β-Si₃N₄(0001) surface with 6.0 Cl atoms and 6.0 NH groups per nm², etch step (*N)2(*NH)SiCl + HCl(g) + H2O(g) → (*N)(*NH)SiCl2 + *NH + H2O(g) (HCl breaking the Si-N back bond (to *N), with H2O as the proton's relay), 1.50 nm² cell
functional: r2SCAN+rVV10
ΔE_ZPE (coadsorption of both molecules, before reaction): 0.12 eV

α-cristobalite SiO₂(101) with a single-silanol density of 4.9 nm⁻², reaction O-Zr(C5H5)(NMe2)2* + H2 → O-ZrH(C5H5)(NMe2)* + HNMe2 (co-reactant's ligand exchange; following O-H* + ZrCp(NMe2)3 → O-Zr(C5H5)(NMe2)2* + HNMe2; the grafted Zr is bonded to one O of the surface), 1.63 nm² cell
functional: transition-state theory on r2SCAN+rVV10
remark: this method missed its lab check on barriers
log10 of the reaction rate per free site (s⁻¹) from the gas phase at 1 Torr and 100 °C: -8.4
log10 of the reaction rate per free site (s⁻¹) from the gas phase at 1 Torr and 200 °C: -5.6
log10 of the reaction rate per free site (s⁻¹) from the gas phase at 1 Torr and 300 °C: -3.9
log10 of the reaction rate per free site (s⁻¹) from the gas phase at 1 Torr and 400 °C: -2.6

Re 3-mer on clean Si(100) reconstructed p(2×2) with buckled dimers, lowest form found, including any reaction with the surface
functional: PBEsol
remark: the same calculation in r2SCAN+rVV10 missed its lab check; an atom lies within the surface; the lowest form lies wholly beneath the top layer; it reacts with the surface, and a lower structure may well be missing
cluster binding energy per atom vs. separated adatoms on the surface (positive = bound): -0.88 eV
energy per atom relative to the bulk metal: 0.70 eV
Eb/n relative to isolated gas-phase atoms (positive = bound): 8.08 eV

amorphous In-Ga oxide (In:Ga = 3:1), O atom (bonded to 4 In; 3.93 Å from the defect) at interstitial H (charge +1; as a hydroxyl; nearest metals Ga at 2.4 Å, In at 2.6 Å, In at 2.7 Å, In at 2.9 Å and In at 3.1 Å)
functional: r2SCAN
remark: not checked against measurements; a learned potential made the glass; without the cell's charged background, about 0.2 eV higher per unit of positive charge; with the core hole its sign may differ
O 1s binding energy shift in the initial-state approximation, relative to the O mean in the pristine film: -0.02 eV
change in the atom's initial-state O 1s binding energy on introducing the defect: 0.16 eV

Ga vacancy near the pseudomorphic Al₀.₂₅Ga₀.₇₅N/GaN(0001) interface, 3.6 Å into the GaN from interface 1, the Ga face, (0001), of GaN against Al0.25Ga0.75N, at a site bonded to 4 N
functional: HSE06
remark: one site in one model; this method missed its lab check
vertical charge transition level above the GaN VBM (charge 0 → -1): 1.83 eV
lattice relaxation energy following the vertical 0 → -1 transition: 0.44 eV
vertical charge transition level above the GaN VBM (charge -1 → 0): 0.92 eV
lattice relaxation energy following the vertical -1 → 0 transition: 0.47 eV
mass-weighted displacement ΔQ between charge states 0 and -1: 1.7 amu^½ Å

non-crystalline In-Zn oxide of metal composition In:Zn = 5:1, O atom (bonded to 3 In; 3.25 Å from the defect) at an O vacancy (charge 0; the missing O was bonded to 3 In; nearest metals In at 1.8 Å, In at 1.9 Å, In at 2.4 Å, Zn at 3.0 Å and In at 3.8 Å)
functional: LAK on r2SCAN geometries
remark: such values missed their lab check; a learned potential made the glass
¹⁷O NMR quadrupolar coupling parameter C_Q: -4.49 MHz

non-crystalline In–Ga–Zn oxide with [In]:[Ga]:[Zn] = 3:2:1, Zn atom (neighbours O at 1.98, 1.99, 2.01 and 2.01 Å; nearest metal Ga at 3.29 Å; 2.78 Å from the defect) at interstitial H (charge +1; as a hydroxyl; nearest metals Ga at 2.5 Å, In at 2.7 Å, Zn at 2.8 Å, Ga at 3.1 Å and In at 3.1 Å)
functional: HSE06 on r2SCAN geometries
remark: such values missed their lab check; a learned potential made the glass; includes a lasting rearrangement of the glass
⁶⁷Zn quadrupolar coupling constant C_Q: -11.9 MHz
quadrupole asymmetry parameter η: 0.62

protolytic ligand exchange Al(CH₃CH(CH₃)O)(CH₃)₂ + HBr → Al(CH₃)₂Br + CH₃CH(CH₃)OH in the gas phase
functional: CCSD(T)//ωB97X-D3(BJ)
ΔH_rxn at 298 K: -24.9 kJ mol⁻¹

amorphous In-Zn oxide (In:Zn = 1:2), O atom (bonded to 2 In and 2 Zn; to 2 In and 3 Zn without the defect; 2.87 Å from the defect) at an O vacancy holding two H (charge +2; as one H on metal and a hydroxyl; the missing O was bonded to 2 In and 2 Zn; nearest metals In at 2.1 Å, Zn at 2.1 Å, Zn at 2.4 Å, In at 2.8 Å and Zn at 3.0 Å)
functional: HSE06 on r2SCAN geometries
remark: such values missed their lab check; a learned potential made the glass
¹⁷O NMR quadrupolar coupling parameter C_Q: 2.06 MHz

Si–C scission (cluster: Si(OH)F₂-CH₃, model for: low-k OSG, etchant: aq. NH₂O⁻), 3 further explicit waters, etchant at 1 mol/L, associative path
functional: PBE0-D3(BJ)/SMD//B3LYP-D4
remark: this method missed its lab check
relative Gibbs energy of the pre-reactive complex (25 °C, separated reactants as zero): -26.6 kJ mol⁻¹
Gibbs energy of the first transition state relative to the separated reactants (2 Si-O bonds form and H transfer, 25 °C): 78.4 kJ/mol
Gibbs energy of the addition intermediate at 25 °C measured from the isolated reactants: 32.6 kJ mol⁻¹
ΔG of TS2 vs. separated reactants (Si–C cleavage + H transfer, 25 °C): 91.3 kJ mol⁻¹
free energy of the product complex with respect to the isolated reactants at 25 °C: -112.5 kJ mol⁻¹

InGaZnO4 (space group P2/m), W on In's site next to a vacancy of Zn, with its cations ordered, on the In site with 6 O neighbours at a mean 2.19 Å, net spin 1 μB at charge +2 and 0 μB at charge +1
functional: DD-r2SCAN
remark: such values missed their lab check
reorganisation energy λ for q = +2, starting at the q = +1 equilibrium geometry: 1.16 eV
Huang-Rhys parameter for charge state +2, from the relaxed geometry of charge state +1: 44
effective phonon energy ħΩ in charge state +2, along the +2/+1 configuration coordinate: 22 meV
reorganisation energy λ for q = +1, starting at the q = +2 equilibrium geometry: 1.59 eV
Huang-Rhys parameter for charge state +1, from the relaxed geometry of charge state +2: 45
effective phonon energy ħΩ in charge state +1, along the +2/+1 configuration coordinate: 32 meV

bilayer of SnSSe (Se-Sn-S from the bottom) on GaSe midway between AbbA BcA and AbbA CaB stacking, sites lettered from the bottom, anions in capitals, strained to a common lattice
functional: rev-vdW-DF2
remark: not checked against measurements
potential step (top vacuum minus bottom vacuum): -400.4 mV

clean tetragonal W₂N(001) with the β-Mo₂N structure, ordered monolayer of the carboxylic acid C5H10O2 (R-COOH → RCOO* + ½ H2, R = butyl), 5.46 molecules per nm², 1 per cell
functional: BEEF-vdW on rev-vdW-DF2 geometries
remark: not checked against measurements
substrate workfunction (WF) before SAM deposition: 4.18 eV

bare Cu(100), C atom (bonded to 2 C and N, and to Cu of the surface) of intact adsorbed aniline, coverage 0.99 per nm²
functional: r2SCAN ΔSCF on r2SCAN+rVV10 geometries
remark: not checked against measurements
core-level C 1s binding-energy shift (relative to C bonded to N and 2 C in gaseous aniline, after adding the adsorbate-free surface's work function): -0.91 eV
initial-state part of the C 1s shift (relative to C bonded to N and 2 C in gaseous aniline, after adding the adsorbate-free surface's work function): 2.34 eV
final-state (screening) part of the C 1s shift (relative to C bonded to N and 2 C in gaseous aniline, after adding the adsorbate-free surface's work function): -3.25 eV

zinc-blende gallium monoarsenide, Hᵢ–O_As center, charge 0, C3v symmetry, local vibrational mode: the 3rd highest of 4, shared by the defect's O and H, 2-fold degenerate
functional: HSE06 at r2SCAN's lattice
remark: the cell may be too small
harmonic vibrational frequency (64-site supercell, single k-point): 411 cm-1

MoO₂I₂ adsorbed on Si-precovered Mo(321) with 5.4 Si atoms per nm², 1.11 nm² cell
functional: RPBE//rev-vdW-DF2
remark: the same calculation in rev-vdW-DF2 missed its lab check on clean surfaces; it may split as it lands; the clean surface was searched harder than the layer
coverage-induced change in adsorption energy from the clean surface (positive if weaker): 2.53 eV

clean Al(111) surface, F atom (bonded to Al of the surface) of the adsorbed product of the step WF6 → WF5* + F*, coverage 0.91 per nm²
functional: PBEsol ΔSCF on r2SCAN+rVV10 geometries
remark: not checked against measurements; the product may have lower forms
BE(F 1s) + Φ(adsorbate-free surface) − BE(F 1s, F bonded to W in WF₆ gas): -5.48 eV

non-crystalline Ga-Zn oxide of metal composition Ga:Zn = 1:1, Ga atom (bonded to 4 O; 3.66 Å from the defect) at an O vacancy holding two H (charge +2; as one H on metal and a hydroxyl; the missing O was bonded to 2 Ga and 1 Zn; nearest metals Ga at 1.7 Å, Ga at 1.9 Å, Zn at 2.3 Å, Zn at 2.7 Å and Ga at 3.4 Å)
functional: HSE06 on r2SCAN geometries
remark: such values missed their lab check; a learned potential made the glass
⁷¹Ga QCC (C_Q): 5.3 MHz

4H-carborundum, Cᵢ–Cl_C center, on the hexagonal site of C, net spin 1 μB at charge 0 and 0 μB at charge -1
functional: r2SCAN
remark: it has rearranged away from the named sites; such values missed their lab check
luminescence band width at 0 K for capture of a hole by the defect with charge -1: 0.45 eV

a shorted capacitor of polar (Pca21) ZrO2 (001) between Ti-ended TiN(111) electrodes, 8 cation planes thick, rock-salt TiN strained to fit the film, abrupt single-domain model, polarization counted from cubic fluorite, with 1/2 O added for each outermost cation at its top interface
functional: spin-polarized r2SCAN+rVV10 on geometries relaxed without spin
remark: not checked against measurements
energy difference between polarization states (up minus down): -0.08 J m-2

ordered Hf₀.₅Zr₀.₅O₂ (space group #7), N_O, on the O site with 2 Hf + 2 Zr neighbours at a mean 2.19 Å, net spin 0 μB at charge +7 and 1 μB at charge +6, in a metastable form at charge +6
functional: DD-r2SCAN
remark: it has rearranged away from the named sites; one charge is never the lowest (negative U); an unsure charge correction; a lower structure may be missing; such barriers missed their lab check, and real ones can be far lower
Marcus barrier height for electron trapping at the defect with charge +7: 0.25 eV

wurtzite AlN (space group P63mc), S on N's site next to a vacancy of N, charge +1, spin 1/2, about C1 symmetry, nucleus: Al with 3 N at 1.87 to 1.91 Å, 3.11 Å from the atom with the most spin
functional: PBEsol on HSE06 geometries
²⁷Al CQ: 8.35 MHz
spin-up minus spin-down electron count in the atom's Voronoi cell: 0.134 electrons

interstitially incorporated Pd in amorphous Ti₄₇N₃₃O₂₀, relaxed from the largest voids, mean over sites
functional: PBEsol on r2SCAN geometries
remark: not checked against measurements; a learned potential made the glass
E_sol (ref. bulk Pd): 1.11 eV

Al(N(CH3)2)3 adsorbed on Al/Ni-terminated NiAl(110) precovered with 8.5 CO per nm², 1.64 nm² cell
functional: r2SCAN+rVV10//rev-vdW-DF2
remark: the same calculation in rev-vdW-DF2 missed its lab check on clean surfaces
adsorption energy (negative values indicate binding): -0.69 eV

F-covered bixbyite Y₂O₃(111) with 3.1 F atoms per nm², top Y atom (originally bonded to 3 O and 3 F) carrying 2 OCH3 (the surface has 2 F fewer), 1.94 nm² cell
functional: r2SCAN+rVV10
net Bader charge on the Y atom: 2.23 e
summed ligand Bader charge: -1.59 e
displacement of the Y atom toward the vacuum: 0.00 Å
smallest bond length linking the yttrium atom to the surface: 2.19 Å
number of surface bonds retained by the Y atom: 4

reaction CH₃* → CH₂* + H* on Al-terminated D023-ZrAl₃(110)
functional: r2SCAN+rVV10//rev-vdW-DF2
remark: the same calculation in rev-vdW-DF2 missed its lab check
reaction barrier measured from the adsorbed reactant: 1.28 eV

bare Pt(111) surface, ordered monolayer of the phosphonic acid C11H26NO3P (R-PO(OH)2 → RPO3H* + ½ H2, R = 11-aminoundecyl)
functional: BEEF-vdW on rev-vdW-DF2 geometries
remark: not checked against measurements; a small difference, which magnifies errors
reaction energy ΔEr per molecule inserted into the monolayer (from 3.75 to 4.28 molecules/nm², negative if downhill): -1.4 eV

silicon nitride Si-N scission by OH⁻ with N(CH₃)₄⁺ (aqueous, cluster model Si(NH₂)₂(OH)-N(SiH₃)₂), 3 further explicit waters, etchant at 1 mol/L, its parts already together, associative path
functional: ωB97M-V/SMD//B3LYP-D4
remark: this method missed its lab check; ωB97M-V's Si-N barriers are far below those from measured etch rates
Gibbs free energy barrier at 25 °C (largest rise from the reactants or any preceding minimum): 57.2 kJ mol⁻¹
log10 of the reaction rate per bond in 1/s from the Eyring equation at 25 °C with the preassociated etchant complex at 1 M: 2.8

beta-Ga2O3 (space group C2/m), interstitial Cl
functional: HSE06
remark: a lower state may be missing; the carriers may be the host's own; a charge may not be stable; the host's gap may be too narrow; this method missed its lab check
transition level ε(3+/+) measured from the VBM: 0.59 eV
transition level ε(3+/+) measured down from the CBM: 3.62 eV

non-crystalline In–Ga–Zn oxide with [In]:[Ga]:[Zn] = 4:2:3, In atom (neighbours O at 2.06, 2.07, 2.11, 2.11 and 2.45 Å; nearest metal Zn at 3.19 Å; 5.25 Å from the defect) at an O vacancy holding one H (charge 0; as H on metal; the missing O was bonded to 3 In and 1 Zn; nearest metals In at 1.9 Å, In at 2.4 Å, Zn at 2.5 Å, In at 2.6 Å and Zn at 3.6 Å)
functional: r2SCAN
remark: a learned potential made the glass; it may ionize in a larger cell; this form is never the stable one in HSE06
atomic s spin population ρs in the PAW sphere: 0.006 electrons
p contribution to the atom's net spin in its projector augmented-wave (PAW) sphere: 0.002 electrons
atomic d spin population ρd within the PAW radius: 0.000 electrons

the aqueous half-reaction [Ru(C10H12N2O8)(H2O)]⁻ + e⁻ ⇌ [Ru(C10H12N2O8)(H2O)]²⁻, ligand, in any protonation state: ethylenediaminetetraacetate
functional: PBE0-D3(BJ)/SMD//B3LYP-D4 with 12 explicit outer waters
remark: the method's mean absolute error on like measurements is 0.19 V; a structure keeps a stray imaginary mode
standard electrode potential relative to the standard hydrogen electrode (SHE): -0.05 V

zinc-blende gallium monophosphide (space group #216), Hg_Ga, charge 0, spin 1/2, about Cs symmetry, nucleus: P with 4 Ga at 2.35 to 2.37 Å, 3.76 Å from the atom with the most spin
functional: PBEsol on HSE06 geometries
remark: probably depends on the cell's size; sensitive to the k-mesh
spin-up minus spin-down electron count in the atom's Voronoi cell: 0.022 electrons